Within r²SCAN+D3(BJ), In2SnSi3O11 (P1) is found to have a V/N of 14 Å³/atom.
AgCuAsO₄ (I-4) (+1.5% shear strain between [100] and [001]) was studied in PBEsol, where its largest local magnetic moment (spin contribution) equals 0.508 μ_B, its E_strain equals 0.209 meV/atom and its shear component of the stress tensor equals 0.339 GPa.